Calculated properties

AM05 gives Mn2CoSn3 in Cmmm a DOS within ~0.2 eV of EF of 0.780 states/eV per atom, a spin polarization near the Fermi level of -51.31 % and a maximum spin magnetic moment on a single atom of 2.187 Bohr magnetons.
DFT-r2SCAN gives Mo2Ni in No. 140 (under biaxial strain of +0.8% in the (001) plane) a DOS within ~0.2 eV of EF of 0.995 states/eV per atom, a strain energy per atom of 2.315 meV atom⁻¹ and an avg. in-plane stress (+ = tension) of 3.391 GPa.
OFR2 predicts that CoAu3In4 in P-3m1 has a DOS within ~0.2 eV of EF of 0.533 states/eV per atom.
OFR2 predicts that Ru4Sc3V in No. 166 (under biaxial strain of +1.5% in the (0001) plane) has a DOS within ~0.2 eV of EF of 0.604 states/eV per atom.
DFT-PBEsol predicts that CuNpOSb in No. 129 has a DOS within ~0.2 eV of EF of 1.530 states/eV per atom, a spin polarization near the Fermi level of 87.13 % and a maximum spin magnetic moment on a single atom of 2.912 Bohr magnetons.
DFT (LDA) gives Zr2FeSi2 in C2/m (-1% uniaxial strain along [001]) a DOS within ~0.2 eV of EF of 0.553 states/eV per atom.
rev-vdW-DF2 gives V2CrMn in Fm-3m a DOS within ~0.2 eV of EF of 0.662 states/eV per atom, an average Fermi velocity of 4.390 10⁵ m/s, a Hill shear modulus of 97.90 GPa, an E_Hill of 259.0 GPa, an elastic modulus C11 of 458.5 GPa and an elastic modulus C12 of 136.7 GPa.
SCAN+rVV10 predicts that Co2GaGe in Fm-3m (+1.5% uniaxial strain along [111]) has a DOS within ~0.2 eV of EF of 0.323 states/eV per atom, an average Fermi velocity of 6.140 10⁵ m/s, a spin polarization near the Fermi level of 18.69 % and a maximum spin magnetic moment on a single atom of 0.824 Bohr magnetons.
PBEsol+SOC predicts that FePt3 in No. 123 (remark: not the ground state) has a DOS within ~0.2 eV of EF of 1.029 states/eV per atom, a maximum spin magnetic moment on a single atom of 2.850 Bohr magnetons and a largest absolute orbital contribution to an atom's magnetic moment of 0.072 Bohr magnetons. When FePt3 (phase not stated) is measured, the ordered moment is 3.3 μB (for Fe).
WC gives AgMoPd4 in No. 47 (+2.4% equibiaxial strain in (010), other strain components zero) a DOS within ~0.2 eV of EF of 0.617 states/eV per atom.
WC+SOC predicts that AgPt2Sc in No. 123 has a DOS within ~0.2 eV of EF of 0.174 states/eV per atom and an average Fermi velocity of 4.869 10⁵ m/s.
DFT-HSE06 predicts that BaHg4Sr2 in No. 71 has a DOS within ~0.2 eV of EF of 0.694 states/eV per atom.
DFT (LDA) predicts that Al2C2Ta in No. 71 has a DOS within ~0.2 eV of EF of 0.439 states/eV per atom.
DFT-r2SCAN predicts that TaWMo2C4 in P3m1 has a DOS within ~0.2 eV of EF of 0.327 states/eV per atom.
GFN1-xTB (tight binding) gives AgCu2Cl4 in P-42m (at 1 GPa) (remark: doubtful: the average over energy may be far from the value at the Fermi level itself, and can even change the other way) a DOS within ~0.2 eV of EF of 2.381 states/eV per atom.
WC predicts that Ca2In in No. 189 (remark: doubtful) has a DOS within ~0.2 eV of EF of 0.574 states/eV per atom.